Crystal & Symmetry & Functional & Remark & Bulk/shear modulus ratio & Longitudinal wave speed c$_L$ [km/s] & Shear wave velocity [km/s] & Average sound velocity [km/s] & Debye temperature θ$_D$ [K] & Minimal lattice thermal conductivity (k$_{min}$) [W m⁻¹ K⁻¹] \\
\hline
Y2B5 & C2/c & r²SCAN & metallic, and in good metals electrons carry most of the heat & 1.39 & 7.65 & 4.63 & 5.12 & 655 & 1.7 \\
rhombohedral Co$_2$NiAsO$_6$ & #146 & r²SCAN+U & - & 2.11 & 7.42 & 4.00 & 4.46 & 627 & 1.9 \\
triclinic Ge$_3$Si$_{13}$ & #1 & r²SCAN & - & 1.38 & 7.85 & 4.77 & 5.27 & 572 & 1.3 \\
tetragonal Ga$_2$PtNb & #123 & r²SCAN & metallic, and in good metals electrons carry most of the heat & 3.06 & 4.72 & 2.25 & 2.53 & 302 & 0.82 \\
tetragonal Cu$_4$YCaSi$_4$ & #123 & r²SCAN & metallic, and in good metals electrons carry most of the heat & 1.59 & 6.32 & 3.69 & 4.10 & 486 & 1.2 \\
trigonal Pt$_2$PdTe$_6$ & #162 & r²SCAN+rVV10 & metallic, and in good metals electrons carry most of the heat & 1.76 & 3.31 & 1.88 & 2.09 & 214 & 0.46 \\
K2B6H6 & Fm-3m & r²SCAN & - & 1.96 & 4.54 & 2.50 & 2.79 & 362 & 1.0 \\
tetragonal VNbB & #139 & r²SCAN & metallic, and in good metals electrons carry most of the heat & 1.76 & 7.76 & 4.41 & 4.91 & 637 & 1.8 \\
Pd3Pt12Ga & P4/mmm & r²SCAN & metallic, and in good metals electrons carry most of the heat & 4.03 & 4.19 & 1.81 & 2.04 & 246 & 0.71 \\
cubic Zn$_8$Ag$_5$ & #217 & r²SCAN & metallic, and in good metals electrons carry most of the heat & 1.94 & 4.45 & 2.46 & 2.74 & 328 & 0.84 \\
triclinic Cr$_4$O$_3$F$_9$ & #1 & r²SCAN+U & - & 0.93 & 5.64 & 3.75 & 4.10 & 544 & 1.5 \\
orthorhombic Rh$_2$SrSi$_2$ & #70 & r²SCAN & metallic, and in good metals electrons carry most of the heat & 2.40 & 5.35 & 2.77 & 3.10 & 345 & 0.85 \\
monoclinic Ag$_2$Ca$_2$Ge & #15 & r²SCAN & metallic, and in good metals electrons carry most of the heat & 2.81 & 3.89 & 1.91 & 2.15 & 225 & 0.53 \\
tetragonal RhCoBa$_2$O$_6$ & #139 & r²SCAN+U & metallic, and in good metals electrons carry most of the heat & 1.85 & 6.07 & 3.40 & 3.78 & 481 & 1.3 \\
rhombohedral Al$_6$ZnPdBa$_2$ & #166 & r²SCAN & metallic, and in good metals electrons carry most of the heat & 1.73 & 4.92 & 2.81 & 3.12 & 325 & 0.71 \\
orthorhombic TaZr$_3$ & #59 & r²SCAN & metallic, and in good metals electrons carry most of the heat & 2.76 & 4.33 & 2.14 & 2.40 & 256 & 0.61 \\
monoclinic In$_4$AgCo$_2$Ti$_4$ & #10 & r²SCAN & metallic, and in good metals electrons carry most of the heat & 1.90 & 4.89 & 2.72 & 3.03 & 347 & 0.85 \\
tetragonal Ga$_2$CuS$_4$ & #111 & r²SCAN & metallic, and in good metals electrons carry most of the heat & 2.19 & 4.81 & 2.56 & 2.86 & 312 & 0.74 \\
monoclinic RhY$_2$Sb & #11 & r²SCAN & metallic, and in good metals electrons carry most of the heat & 2.25 & 4.40 & 2.33 & 2.60 & 266 & 0.60 \\
orthorhombic Zn$_4$Au$_4$La$_3$ & #71 & r²SCAN & metallic, and in good metals electrons carry most of the heat & 4.65 & 3.26 & 1.33 & 1.51 & 160 & 0.42 \\
tetragonal C$_{10}$H$_6$CaN$_4$O$_4$ & #141 & r²SCAN+rVV10 & - & 3.04 & 4.98 & 2.38 & 2.68 & 362 & 1.1 \\
hexagonal Sn$_3$Zr$_5$Se & #193 & r²SCAN & metallic, and in good metals electrons carry most of the heat & 1.59 & 5.31 & 3.11 & 3.44 & 368 & 0.83 \\
cubic InAg$_6$Ba$_{12}$ & #204 & r²SCAN & metallic, and in good metals electrons carry most of the heat & 1.67 & 2.32 & 1.34 & 1.48 & 126 & 0.23 \\
AgTiMoO6 & P1 & r²SCAN & - & 2.24 & 5.53 & 2.93 & 3.27 & 424 & 1.2 \\
orthorhombic ZnIrNiSc & #47 & r²SCAN & metallic, and in good metals electrons carry most of the heat & 2.40 & 4.96 & 2.57 & 2.88 & 354 & 0.96 \\
cubic TlPd$_3$H & #221 & r²SCAN & metallic, and in good metals electrons carry most of the heat & 2.98 & 4.14 & 2.00 & 2.24 & 279 & 0.79 \\
Ca3N2 & R-3c & r²SCAN & - & 1.87 & 6.97 & 3.89 & 4.33 & 491 & 1.2 \\
monoclinic AgBF$_5$ & #15 & r²SCAN & - & 3.50 & 3.13 & 1.42 & 1.60 & 201 & 0.59 \\
orthorhombic ZnY$_3$N & #63 & r²SCAN & metallic, and in good metals electrons carry most of the heat & 1.73 & 5.15 & 2.94 & 3.27 & 351 & 0.80 \\
Sr2NiAs2 & C2/m & r²SCAN & metallic, and in good metals electrons carry most of the heat & 1.65 & 4.43 & 2.57 & 2.85 & 292 & 0.63 \\
orthorhombic Ni$_2$HfB$_4$ & #71 & r²SCAN & metallic, and in good metals electrons carry most of the heat & 1.68 & 7.05 & 4.06 & 4.51 & 647 & 2.0 \\
trigonal ZrSrTeO$_6$ & #149 & r²SCAN & - & 2.16 & 5.55 & 2.97 & 3.32 & 402 & 1.1 \\